DFT results

Calculations on a Fe_{Ti} center in monoclinic barium orthotitanate (1/4 substitution) with r²SCAN yield a substitution energy of 6.0 eV. With SG4, we obtain for Si substituting for Ga (next to 4 Cu, 9 Ga and 1 Sc) in ScCu5Ga7 in Cm (1 in 14) (remark: doubtful: it includes the strain energy of another functional's geometry) a substitution energy of 0.4 eV. Calculations on a Li_{Cu} center in copper germanide in #194 (1/18 substitution) with SevenNet-0 (machine-learned potential) yield a substitution energy of -0.6 eV. Calculations on a N_{O} center in cadmium(II) oxide in #140 (1/16 substitution) with PBEsol yield a substitution energy of 4.3 eV. Calculations on an Y_{Zr} center in IrTiZr in #12 (1/12 substitution) with HSE06 (remark: doubtful: it includes the strain energy of another functional's geometry) yield a substitution energy of 0.6 eV. Calculations on a Cd_{Al} center in tialite (aluminium titanate) (1/12 substitution) with PBEsol yield a substitution energy of 7.6 eV. Calculations on a Sn_{Ir} center in A15 IrV3 (1/8 substitution) with r2SCAN+SOC yield a substitution energy of 2.3 eV. With HSE06, we obtain for a Cl_{S} center (site 3 of 3) in Pb2Mg2S3Se in #6 (1/12 substitution) (remark: doubtful: it includes the strain energy of another functional's geometry) a substitution energy of 0.5 eV. Calculations on an As_{S} center (site 1 of 2) in ZnHgS2 in #33 (1/16 substitution) with r²SCAN yield a substitution energy of 2.2 eV. With HSE06, we obtain for a Ru_{Rh} center in RhScLiSb in #216 (1/8 substitution) (remark: doubtful: it includes the strain energy of another functional's geometry) a substitution energy of 1.4 eV. Calculations on an Ag_{K} center (site 1 of 2) in ZrPbK2Se4 in #10 (1/8 substitution) with PBEsol yield a substitution energy of 2.6 eV. Calculations on a Ga_{In} center in InCuMgTe3 in #8 (1/6 substitution) with r²SCAN yield a substitution energy of 0.2 eV. With PBEsol, we obtain for a Zn_{Cu} center in stannite-type SnHgCu2Te4 (1/8 substitution) a substitution energy of -0.2 eV. With PBEsol, we obtain for Ge substituting for In in InBi in P4/nmm (1 in 16) a substitution energy of 0.4 eV. With HSE06, we obtain for Sb substituting for Si in Sr3Fe3Si2NbO14 in P321 (1 in 6) (remark: not the ground state) a substitution energy of 7.0 eV. Calculations on a Se_{C} center in AlV4C2 in #63 (1/12 substitution) with MACE-MPA-0 (machine-learned potential) yield a substitution energy of 2.0 eV. Calculations on Te substituting for Sb (site 2 of 4) in In8PAs3Sb4 in Cm (1 in 12) with rev-vdW-DF2 (remark: doubtful: it includes the strain energy of another functional's geometry) yield a substitution energy of -0.5 eV. With r²SCAN, we obtain for Sc substituting for In in InAl3N4 in Cmmm (1 in 4) a substitution energy of -5.1 eV. With HSE06, we obtain for a Te_{S} center (next to 6 Pb) in Sn2Pb3S2Se3 in #160 (1/8 substitution) a substitution energy of 0.4 eV. Calculations on a Pd_{Cu} center (site 2 of 3) in η2-CuAl (1/15 substitution) with r²SCAN yield a substitution energy of -1.2 eV. With LDA, we obtain for Bi substituting for S (site 2 of 3) in monoclinic Ga2S3 in Cc (1 in 18) (remark: doubtful: it includes the strain energy of another functional's geometry) a substitution energy of 2.3 eV. Calculations on B substituting for Ge in Cu2GeS3 in Imm2 (1 in 5) with vdW-DF2 (remark: doubtful: it includes the strain energy of another functional's geometry) yield a substitution energy of 0.1 eV. With BEEF-vdW, we obtain for an As_{Ir} center in B2 AlIr (1/16 substitution) a substitution energy of 3.6 eV. With PET-MAD-S 1.6 (machine-learned potential), we obtain for a Mg_{Zn} center in Zn6W in #225 (1/24 substitution) a substitution energy of 0.2 eV. Calculations on a Mg_{Zn} center in Zn2LaBaSi2 in #164 (1/8 substitution) with PBEsol yield a substitution energy of 0.7 eV. With PBEsol, we obtain for In substituting for Ga (site 2 of 2) in Ga4Al3P7 in Imm2 (1 in 8) a substitution energy of 0.5 eV. With mBEEF, we obtain for Pd substituting for Cr (12-fold site) in Cr in Pm-3n (1 in 32) a substitution energy of 0.5 eV. Calculations on a Sn_{Mo} center in MoNbZrN3 in #164 (1/8 substitution) with r2SCAN+D3(BJ) yield a substitution energy of 3.1 eV. With rMS-RPBEl, we obtain for a F_{O} center (next to 2 Al and 2 Ga) in Al2Ga3CuO8 in #44 (1/16 substitution) (remark: doubtful: it includes the strain energy of another functional's geometry) a substitution energy of 1.1 eV. With N12, we obtain for Zn substituting for Ga in BaSbGaS4 in P21/m (1 in 4) (remark: doubtful: it includes the strain energy of another functional's geometry) a substitution energy of 1.6 eV. With r²SCAN, we obtain for Ga substituting for Sn (site 1 of 5) in Sn5Ge2Si5 in P1 (1 in 10) a substitution energy of -0.2 eV. Calculations on a Li_{Pd} center in PdRhFe2 in #123 (1/8 substitution) with r²SCAN (remark: doubtful: it includes the strain energy of another functional's geometry) yield a substitution energy of 0.9 eV.